First-principles data

## fluorine interstitial (F_i) in amorphous In-Zn oxide with In:Zn = 2:1, E_F = E_CBM, μ = ½E(F2)
DD-PBE0 results
remark: a learned potential made the glass; not checked against measurements
standard deviation over sites of the formation energy (charge -1): 0.29 eV

## HfO2 in No. 14, baddeleyite lattice, a < b < c, β = 100°, stretched along [10-1], other σ_ij = 0
DFT (r2SCAN) results
transverse strain (along [010], at 1% tensile strain): -0.4 %
transverse strain (along [010], at 2.5% tensile strain): -1.0 %
transverse strain (along [010], at 5% tensile strain): -1.8 %
transverse strain (along [010], at 7.5% tensile strain): -2.5 %
transverse strain (along [010], at 8.8% tensile strain): -2.9 %
transverse strain (along [010], at 10% tensile strain): -3.2 %

## amorphous In-Ga-Zn-O (In:Ga:Zn = 5:1:3), In atom (bonded to 6 O; 3.02 Å from the defect) at interstitial H (charge -1; as a hydroxyl; nearest metals Zn at 2.3 Å, Zn at 2.6 Å, Zn at 2.6 Å, In at 2.7 Å and Ga at 3.0 Å)
DFT (r2SCAN) results
remark: such values missed their lab check, which had only other elements; a learned potential made the glass; it may ionize in a larger cell; metals trap two of the electrons, and in HSE06 such forms are almost never as stable as charge +1
quadrupole coupling C_Q of ¹¹⁵In: -82 MHz
field-gradient asymmetry η: 0.38

## unsupported 6-cation-layer Hf0.5Zr0.5O2 (010) slab cleaved from the antipolar Pbca phase, Miller indices referred to a 10.0 × 5.2 × 5.1 Å cell, alternating Hf and Zr planes, clean surface
r²SCAN+rVV10 results
remark: not checked against measurements
mean bond length of O bound to 2 cations (at the face with the higher vacuum level): 1.96 Å
mean Bader charge of O bound to 2 cations (at the face with the higher vacuum level): -1.21 e
mean bond length of O bound to 3 cations (at the face with the higher vacuum level): 2.09 Å
mean Bader charge of O bound to 3 cations (at the face with the higher vacuum level): -1.32 e
mean bond length of O bound to 4 cations (at the face with the higher vacuum level): 2.26 Å
mean Bader charge of O bound to 4 cations (at the face with the higher vacuum level): -1.38 e

## wurtzite CoO(0001) with 5.7 bridging OH per nm² (a model of cobalt's native oxide), reaction O-H* + HfCp(OMe)3 → O-Hf(C5H5)(OMe)2* + MeOH (HfCp(OMe)3 = (cyclopentadienyl)trimethoxohafnium), 1.40 nm² cell, gas at 10 Pa
transition-state theory on HSE06-D3(BJ)//r²SCAN+rVV10 results
remark: r2SCAN+rVV10 missed its lab check on sticking probabilities; includes a rearrangement of the surface
log10 of the net rate per site in s⁻¹, ignoring competing reactions (150 °C): 4.1
log10 of the net rate per site in s⁻¹, ignoring competing reactions (250 °C): 4.1
log10 of the net rate per site in s⁻¹, ignoring competing reactions (350 °C): 4.1
log10 of the net rate per site in s⁻¹, ignoring competing reactions (450 °C): 4.0

## Mo in No. 229, P substituting for Mo at the unstable stacking fault for 1/2[11-1] slip on (112)
DFT (r2SCAN) results
Bader charge of P (on the site nearest the fault plane): -1.09 e
distance from P to its nearest atom (on the site nearest the fault plane): 2.533 Å
Bader charge of P (far from the fault): -1.04 e
distance from P to its nearest atom (far from the fault): 2.71 Å
relaxation volume (far from the fault): -4.3 Å³

## surface reaction cyclo[CH(O)CHCHCHCH](a) → CHCHCHCHCHO(a) on the Co(0001) facet
optB88-vdW//rev-vdW-DF2 results
remark: not checked against measurements
reaction energy (each species adsorbed separately): -0.18 eV

## C in Fd-3m, H on C's site, neutral, 1 unpaired electron, H relaxed off the site, 1e20 defects/cm³
HSE06 (partly with r²SCAN force constants) + T-matrix and Boltzmann transport results
remark: the same calculation in r2SCAN missed its lab check; leaves out scattering by the defect's spin or reorientation; from a small supercell, whose images affect the defect strongly
reduction of the lattice thermal conductivity at 300 K: 71 %
added thermal resistivity at 300 K: 0.92 m K/kW